Simulation summary

DFT-PBE gives Li<sub>4</sub>LaAl<sub>8</sub> (I4/mmm) a magnetization M of 0.00 μB/atom.
r2SCAN+rVV10 gives Co2F6·3H2O (Cm) a magnetization M of 0.00 μB/atom.
r2SCAN+rVV10 predicts that Na<sub>2</sub>NpF<sub>6</sub> (P321) (remark: the magnetic order is undecided) has a magnetization M of 0.33 μB/atom.
r2SCAN+rVV10 predicts that LaCl3 (P63/mmc) has a magnetization M of 0.00 μB/atom.
DFT-r2SCAN gives Ra2ReTcO6 (Fm-3m) a magnetization M of 0.00 μB/atom.
DFT-r2SCAN gives LiPb<sub>2</sub>O<sub>2</sub>Br (Pmmn) a magnetization M of 0.00 μB/atom.
r2SCAN+rVV10 predicts that KMn<sub>2</sub>AsS (I4mm) has a magnetization M of 0.00 μB/atom.
DFT-r2SCAN gives Ho<sub>3</sub>Au<sub>4</sub>Sb<sub>4</sub> (P-43m) (remark: 4f moments left out) a magnetization M of 0.00 μB/atom.
r2SCAN+rVV10 gives PbPdBr6 (P42/m) a magnetization M of 0.00 μB/atom.
DFT-r2SCAN predicts that GaP has a magnetization M of 0.00 μB/atom.
r2SCAN+U predicts that CaMn<sub>4</sub>Fe<sub>3</sub>O<sub>12</sub> (Im-3) has a magnetization M of 1.20 μB/atom.
r2SCAN+rVV10 gives MnCl<sub>2</sub>·H<sub>2</sub>O (Pnma) (remark: the magnetic order is undecided) a magnetization M of 0.00 μB/atom.
DFT-PBE gives ZrBe<sub>4</sub>C<sub>3</sub> (R-3m) a magnetization M of 0.00 μB/atom.
DFT-HSE06 gives LiBeAsO3 (P21) a magnetization M of 0.00 μB/atom.
r2SCAN+rVV10 gives monoclinic Br4NaPd (P2_1/c) a magnetization M of 0.00 μB/atom.
r2SCAN+rVV10 gives RaBaPb (Pm) a magnetization M of 0.00 μB/atom.
r2SCAN+rVV10 predicts that Cs<sub>4</sub>IO(IO<sub>3</sub>)<sub>3</sub> (P1) has a magnetization M of 0.00 μB/atom.
DFT-r2SCAN gives NaPd3O6 (C2/m) a magnetization M of 0.00 μB/atom.
r2SCAN+U predicts that NaMnPO4 (R-3) has a magnetization M of 0.00 μB/atom.
DFT-PBE predicts that CaY<sub>2</sub>SnO<sub>6</sub> (P-1) has a magnetization M of 0.00 μB/atom.
r2SCANh gives Li3AuO (Pm-3m) a magnetization M of 0.00 μB/atom.
DFT-r2SCAN gives Ca<sub>3</sub>Sn (Pm-3m) a magnetization M of 0.00 μB/atom.
r2SCAN+U gives spinel CdCo<sub>2</sub>O<sub>4</sub> a magnetization M of 0.00 μB/atom.
HSE06+D3 gives ZrSe3 (P21/m) a magnetization M of 0.00 μB/atom.